Calculated properties

According to PBEsol, the iridium oxide IrO2 (P42/mnm) (+2.4% biaxial strain in the (001) plane) has a DOS near EF (about ±0.2 eV) of 0.504 states/eV per atom, an orientationally averaged unscreened plasma frequency of 3.817 eV, a free-carrier plasma energy in the ab plane of 4.159 eV, an ωp ∥ c of 3.020 eV, an orientation-averaged ρλ product of 12.13 10⁻¹⁶ Ω m² and a (ρλ)_ab of 10.65 10⁻¹⁶ Ω m².
According to PBEsol, KI (Fm-3m) has a K0 of 12 GPa. When it is measured, the bulk modulus is 11.7 GPa (rocksalt, 293 K).